DFT results

HSE06 hybrid DFT run on SiO2 on (001) silicon, Si atom (bonded to 3 O at 1.62 to 1.64 Å and 1 Si at 2.57 Å; 1.3 Å from the defect's centre; 1.2 Å into the amorphous SiO2 from the interface) at an O vacancy (charge 0; 0.5 Å into the amorphous SiO2 from the interface) in a stack (remark: one small model of the interface) finished: intrinsic-atomic-orbital (IAO) charge of Si (ground state) = 1.43 e
PBE0-D3(BJ)//ωB97X-D3(BJ) run on electron-impact ion-pair formation from gas-phase Mo(CO)5(PF3) producing Mo(CO)4(PF3)⁻ and CO⁺ (remark: not checked against measurements) finished: thermochemical threshold energy at 0 K = 13.60 eV
RPBE//r2SCAN+rVV10 run on S-covered Ru(0001) at a coverage of 15.9 S atoms/nm², starting from the clean surface, removal of one surface atom as Ru(g), 0.76 nm² surface cell (remark: not checked against measurements; a rebuilt layer, which a real surface needn't reach; an upper bound) finished: removal energy (at the easiest site found, with any ligands taken from the surface) = 6.24 eV
r2SCAN-D4//ωB97X-D3(BJ) run on gaseous ReO2, name: rhenium dioxide (remark: not checked against measurements) finished: vertical electron affinity = 2.26 eV, adiabatic electron affinity = 2.28 eV, anion vertical detachment energy = 2.32 eV
transition-state theory on PBE0-D3(BJ) run on gas-phase reaction ZrCl3(NEt2) → ZrCl3(NHEt) + C2H4 (remark: not checked against measurements) finished: log10 of the high-pressure rate constant in s⁻¹ (200 °C) = -19.8, log10 of the high-pressure rate constant in s⁻¹ (300 °C) = -13.9, log10 of the high-pressure rate constant in s⁻¹ (400 °C) = -9.8
r2SCAN on HSE06 geometries run on baddeleyite-type hafnium dioxide, complex formed by a tin-for-hafnium substitution and a vacancy on the oxygen sublattice, q = +1, S = 1/2, 3-fold coordinated O site with a mean Hf–O distance of 2.08 Å, approximate C1 symmetry (remark: this charge is never the stable one) finished: net spin on all the Hf atoms = 0.10 electrons, net spin on all the O atoms = 0.50 electrons, net spin on all the Sn atoms = 0.40 electrons
r2SCAN on r2SCAN+rVV10 geometries run on densified vitreous SiO2, one Kr atom (remark: not checked against measurements; the glass is a bond-switching model) finished: solution energy at the lowest site (from the free gas, negative if bound, median over 5 cells) = 0.56 eV
B3LYP-D4/C-PCM run on the third intermediate in the aqueous cleavage of the Si-N bond of Si(NH2)3-NHSiH3 (a cluster model of silicon nitride) by HF with H3O⁺, 3 further explicit waters, etchant at 1 mol/L, its parts already together, associative path; at this point: adduct finished: Si-N distance (bond to the leaving group) = 1.772 Å
HSE06 on r2SCAN+rVV10 geometries run on zinc blende AlN with Zn on 16.7% of the cation sites and Hf on 16.7% of the cation sites, stress-free, one quasi-random Al32Zn8Hf8N48 cell (remark: this method missed its lab check) finished: calculated band gap (counting any defect levels) = 3.07 eV
harmonic transition-state theory on r2SCAN+rVV10//rev-vdW-DF2 run on dissociation of adsorbed CO2 into adsorbed CO and O on C-precovered Ir(111) (3.9 C atoms per nm²), surface cell area 1.03 nm² (remark: the same calculation in rev-vdW-DF2 missed its lab check on clean surfaces' barriers; the search may have missed a lower arrangement of the layer) finished: log10 of the forward rate constant in s⁻¹ (200 °C) = 1.2, log10 of the forward rate constant in s⁻¹ (300 °C) = 2.8, log10 of the forward rate constant in s⁻¹ (400 °C) = 4.0, log10 of the backward rate constant in s⁻¹ (300 °C, per site at unit coverages) = 1.7, log10 of the reaction probability per collision from the gas (300 °C, if the layer doesn't block it) = -8.7
PBE0-D3(BJ)/SMD//B3LYP-D4 run on the aqueous cleavage of the Si-O bond of Si(OH)F2-OSiH3 (a cluster model of SiO2) by HF with acetic acid, 3 further explicit waters, etchant at 1 mol/L, its parts already together, associative path (remark: this method missed its lab check; no saddle was found, so a constrained structure stands in for it; in ωB97M-V/SMD it lies below a neighboring minimum, so is no barrier from that side) finished: Gibbs energy of the third transition state relative to the separated reactants (Si-O breaks, 25 °C) = 22.1 kJ/mol
ωB97X-D3(BJ) run on the gas-phase protolysis RuCp2 + CH3OH → Ru(CH3O)Cp + CpH finished: reaction entropy at 298 K and 1 bar = 67.3 J/(mol K), zero-point contribution to the reaction enthalpy = -5.1 kJ/mol
r2SCAN + spin-orbit coupling + Boltzmann transport with a constant mean free path run on Y2CH2 (P-3m1), r2SCAN-relaxed structure (remark: the same calculation in r2SCAN missed its lab check; the mean Hall coefficient's sign depends on the scattering that is assumed) finished: ordinary weak-field Hall coefficient at 295 K (negative if electron-like) (field along a) = -57.1 ×10⁻¹⁰ m³/C, ordinary weak-field Hall coefficient at 295 K (negative if electron-like) (field along c) = -37.5 ×10⁻¹⁰ m³/C, ordinary weak-field Hall coefficient at 295 K (negative if electron-like) (averaged over directions) = -50.5 ×10⁻¹⁰ m³/C
r2SCAN meta-GGA run on Zn/Ti co-substituted wurtzite AlN with cation-site fractions of 16.7% Zn and 16.7% Ti, (0001) film, +2% biaxial strain, one Al32Zn8Ti8N48 SQS (remark: the same calculation in r2SCAN+rVV10 missed its lab check) finished: optical permittivity perpendicular to c = 5.31, optical permittivity along c = 5.62
binary-encounter-Bethe (BEB) theory on Hartree-Fock orbitals with an ωB97M-V threshold run on gaseous HfCp(NMe2), name: (cyclopentadienyl)(dimethylamido)hafnium (remark: not checked against measurements; Hartree-Fock's electronic state may differ from DFT's; spin-contaminated) finished: electron-impact ionization rate coefficient (Maxwellian electrons, kT = 2 eV) = 2.8e-15 m³/s, electron-impact ionization rate coefficient (Maxwellian electrons, kT = 3 eV) = 1.3e-14 m³/s, electron-impact ionization rate coefficient (Maxwellian electrons, kT = 5 eV) = 5.3e-14 m³/s, electron-impact ionization rate coefficient (Maxwellian electrons, kT = 10 eV) = 2.1e-13 m³/s
r2SCAN-D4//PBE0-D3(BJ) run on gas-phase reaction Mo(NEtMe)4 → Mo(NEtMe)3 + NEtMe (remark: not checked against measurements) finished: bond dissociation enthalpy at 298 K = 254.6 kJ/mol
ωB97M-V//ωB97X-D3(BJ) run on the gas-phase ion-pair formation e⁻ + OsF6 → OsF5⁺ + F⁻ + e⁻ (remark: not checked against measurements) finished: thermochemical threshold energy at 0 K = 11.22 eV
r2SCAN ΔSCF run on indium(III) phosphide, oxygen-for-phosphorus substitution, charge +1, atom: In with 1 O at 2.34 Å and 3 P at 2.57 Å, 2.3 Å from the defect (remark: such values missed their lab check, which had only other elements; one k-point can split like atoms by about 0.3 eV) finished: core-level In 3d binding-energy shift (relative to the perfect crystal) = 0.68 eV, initial-state part of the In 3d shift (relative to the perfect crystal) = 0.59 eV, final-state (screening) part of the In 3d shift (relative to the perfect crystal) = 0.09 eV
one-shot HSE06 on r2SCAN+rVV10 orbitals and geometries run on freestanding (001)-oriented HfO2 thin film 6 cation layers thick, cut from the ferroelectric orthorhombic Pca2_1 phase, polar axis c, 1×2 cell, with 2 × (OH⁻ added on the positive face and H⁺ added on the negative face), doped with 1 Nb for Hf and 1 N for O per 52 Å² cell, dopants in the outermost cation layer at the polarization's positive face (remark: not checked against measurements; includes a lasting rearrangement of the host) finished: solution energy (taking up monoclinic NbON and giving off monoclinic HfO2) = -0.650 eV per Nb
r2SCAN meta-GGA run on SnO2 (P42/mnm) with W on 3.12% of the Sn sites (8.6×10²⁰ cm⁻³), periodic array of neutral dopants, at the undoped r2SCAN lattice, no spin-orbit coupling (remark: not checked against measurements) finished: shift on doping of the lowest level into which the conduction band edge splits (majority spin) = -0.273 eV, spectral weight of the lowest level into which the conduction band edge splits (majority spin) = 8 %, shift on doping of the second-lowest level into which the conduction band edge splits (majority spin) = 0.067 eV, spectral weight of the second-lowest level into which the conduction band edge splits (majority spin) = 89 %
HSE06 + Boltzmann transport with a constant mean free path run on Pt3In7 (Im-3m), r2SCAN-relaxed structure (remark: not checked against measurements) finished: transverse orbital magnetoresistance Δρ/ρ (averaged over three axes, with field times mean free path at 100 T nm) = 4.3 %, transverse orbital magnetoresistance Δρ/ρ (averaged over three axes, with field times mean free path at 1000 T nm) = 70 %, longitudinal orbital magnetoresistance Δρ/ρ (averaged over three axes, with field times mean free path at 100 T nm) = 2.7 %, longitudinal orbital magnetoresistance Δρ/ρ (averaged over three axes, with field times mean free path at 1000 T nm) = 39 %
HSE06 hybrid DFT run on zinc-blende carborundum, Sn_i diffusion, path: the lowest for long-range travel, charge +4 (remark: a rival form or path lies close; not checked against measurements) finished: migration volume (positive if pressure raises the barrier) = 1.8 Å³, slope of the migration barrier with tensile biaxial strain in the (001) plane (minimum over orientations) = -182 meV/%, slope of the migration barrier with tensile biaxial strain in the (001) plane (maximum over orientations) = 38 meV/%, slope of the migration barrier with tensile strain under uniaxial stress along [110] (minimum over orientations) = -190 meV/%, slope of the migration barrier with tensile strain under uniaxial stress along [110] (maximum over orientations) = 83 meV/%
r2SCAN on HSE06 geometries run on wurtzite AlN (P63mc), vacancy of N, charge -2, spin 1/2, about Cs symmetry, nucleus: Al with 4 N at 1.86 to 1.90 Å, 5.24 Å from the atom with the most spin, mean of 2 alike (remark: the isotropic part lacks core polarization) finished: isotropic ²⁷Al hyperfine coupling a = 30.2 MHz, axial ²⁷Al hyperfine coupling b (A∥ = a + 2b) = 1.77 MHz
ωB97M-V/SMD//B3LYP-D4 run on aqueous Si(OH)-O at a corner of the cube Si8O12, whose other corners bear H, initial state, bond at the dash not yet attacked finished: Si-O Wiberg bond order (bond to the leaving group) = 0.72, intrinsic atomic orbital charge on the central Si = 1.97 e, intrinsic atomic orbital charge on the leaving O = -1.01 e, HOMO energy = -11.339 eV, LUMO energy (may be a diffuse state) = 0.742 eV
r2SCAN meta-GGA run on Mn at the Σ19 (116)[1-10] symmetric tilt grain boundary in bcc Mo, substituting for Mo, 3.27 solute atoms per nm² (remark: the functionals differ on the solute's moment) finished: magnetic moment of the Mn solute = 2.14 μB
B3LYP-D4/C-PCM run on first transition structure for scission of the Ge-O bond of GeCl(OH)2-OGeH3, a molecular model of GeO2, by the F⁻ ion in water, 3 further explicit waters, etchant at 1 mol/L, associative path; at this point: Ge-F forms finished: Ge-O distance (bond to the leaving group) = 1.765 Å, magnitude of the imaginary frequency = 118 cm-1, Ge-F distance (forming bond) = 2.534 Å, angle between the forming bond and the bond to the leaving group = 83 degrees
ωB97M-V without VV10//ωB97X-D3(BJ) run on gaseous MgCl(OEt), name: chloro(ethoxo)magnesium finished: dipole moment = 1.76 D
r2SCAN meta-GGA run on ruthenium oxide (P4_2/mnm), bound H–vacancy pair, with the vacancy on the Ru site,, H coordinated by 1 O, vacancy formation energy included, H referenced to H2 gas and removed Ru to elemental Ru (remark: not checked against measurements; run without spin, though r2SCAN would give the crystal moments; it has a very soft mode at the vacancy, so its vibrations are rough) finished: solution energy (with zero-point energy) = 2.37 eV
ωB97M-V//ωB97X-D3(BJ) run on gas-phase dissociative ionization e⁻ + SiPh(OMe)3 → SiPh(OMe)2⁺ + OCH3 + 2 e⁻ (remark: not checked against measurements) finished: thermochemical threshold energy at 0 K = 10.84 eV
r2SCAN-D4//ωB97X-D3(BJ) run on loss of SH from Y(SH)3 to give Y(SH)2 in the gas phase (remark: not checked against measurements) finished: bond dissociation energy at 0 K = 4.10 eV
optB88-vdW//rev-vdW-DF2 run on AlH3 adsorbed on Al-terminated γ-TiAl(110) (remark: the same calculation in rev-vdW-DF2 missed its lab check) finished: adsorption energy (negative if bound) = -1.92 eV, formation energy (against Al(s) and H2(g)) = -0.71 eV
ωB97X-D3(BJ) run on TS for the homogeneous vapor-phase exchange of ligands that converts Rh(CH2CHCH2)3 and AlH(CH3)2 into RhH(CH2CHCH2)2 and Al(CH2CHCH2)(CH3)2, step 1 of the 2-step path with 2S+1 = 1 finished: Rh-C distance (bond that the reaction breaks) = 2.29 Å, Rh-C Mayer bond order (bond that the reaction breaks) = 1.02, Al-H distance (bond that the reaction breaks) = 1.62 Å, Al-H Mayer bond order (bond that the reaction breaks) = 0.75, Rh-H distance (bond that the reaction forms) = 2.51 Å, Rh-H Mayer bond order (bond that the reaction forms) = 0.16